Calculated properties

When an adlayer of SiF on Ni/Si-terminated NiSi(010) (axes b < a < c) (1.16 nm² cell) is calculated with rev-vdW-DF2 (remark: the surface itself rearranges; at best metastable in rev-vdW-DF2; a forced packing, past saturation), the surface work function at 13.9 adsorbates/nm² is 6.78 eV and the mean net charge per adsorbate from Bader analysis, coverage 13.9 per nm² is 0.13 e. We ran rev-vdW-DF2 on an adlayer of NH2 on Si-terminated MnP-type RhSi(011) (axes b < a < c) (1.58 nm² cell) (remark: the surface itself rearranges; may be far too high, as forms that rebuild the surface were set aside) and found that its surface work function at 13.9 adsorbates/nm² is 2.40 eV and its mean net charge per adsorbate from Bader analysis, coverage 13.9 per nm² is -0.65 e. We ran PBEsol on rescaled r²SCAN geometries on a freestanding nanowire (growth direction [100], diameter 1.47 nm) of IrAl [Pm3̄m] (38 atoms per unit cell, composition Al₁₉Ir₁₉) (remark: this method missed its lab check on elements' work functions) and found that its WF is 4.49 eV. When O/NiAl(110) with 8.7 O atoms nm⁻² adsorbed on the originally clean surface (surface area of 0.92 nm² per cell) is calculated with rev-vdW-DF2//r²SCAN+rVV10 (remark: a rebuilt layer, which a real surface needn't reach; r2SCAN+rVV10 missed its lab check on level shifts; r2SCAN+rVV10's magnetism here may be an artefact), the work function (WF) is 5.32 eV and the work-function difference, modified minus unmodified surface is 0.43 eV.